Computed values

With HSE06, we obtain for Cd2Zn2TeS3 (Cm) a theoretical lowest direct band-gap energy E$_{dir}$ of 1.815 eV and a hole effective mass m$_{h}$* harmonically averaged over directions of 0.333 m0.
Calculations on SnReS$_{4}$ (Pmma, no. 51) with WC (remark: doubtful: the cells may differ in a second way, such as a distortion that only some of them made, so their differences needn't come from the stated change) yield a mean atomic volume of 19.8 Å³ per atom.
Calculations on HfZr$_{2}$N (Immm, no. 71) with PBEsol yield a transverse elastic wave velocity in the polycrystal of 2.511 km/s and an elastic Debye temperature θ$_{D}$ of 322.4 K.
Calculations on Sc5GaTe4 (I4/m) with r²SCAN-L yield an electronic density of states near the Fermi level (within about 0.2 eV) of 0.540 states/eV per atom.
Calculations on C5H4N2O3Se2 (P-1) with rVV10 yield a CBM effective mass of 3.03 m0.
With PET-MAD-S 1.6 (machine-learned potential), we obtain for CsRbZn2Bi2 (P4mm) a B$_{0}$ of 15 GPa.
Calculations on 2H-AlN (+1.12% shear strain between [11-20] and [1-100]) with MEAM (force field) yield an energy difference ΔE with respect to the unstrained lattice of 0.256 meV atom⁻¹ and a shear stress τ of 0.702 GPa.
Calculations on Au$_{2}$CuIn (I$\bar{4}$m2, no. 119) with r²SCAN-L yield an electronic density of states near the Fermi level (within about 0.2 eV) of 0.293 states/eV per atom and a mean Fermi velocity ⟨v$_{F}$⟩ of 10.74 10⁵ m/s.
Calculations on ZnNbF$_{6}$ (Fm$\bar{3}$m, no. 225) with PBEsol yield a mean atomic volume of 15.8 Å³ per atom.
Calculations on Mn$_{2}$Ru$_{5}$RhGa$_{4}$ (Cm, no. 8) (+3% biaxial strain in the (010) plane) with HSE06 (remark: not the ground state) yield a theoretical E$_{gap}$ of 0.00 eV.
With PBEsol, we obtain for a sheet of Sn2NbS6 a formation enthalpy of -0.59 eV atom⁻¹.
With PBEsol, we obtain for gahnite (ZnAl$_{2}$O$_{4}$) (-1% uniaxial strain along [110]) an energy difference ΔE with respect to the unstrained lattice of 0.903 meV atom⁻¹ and a tension-positive uniaxial stress of -2.846 GPa.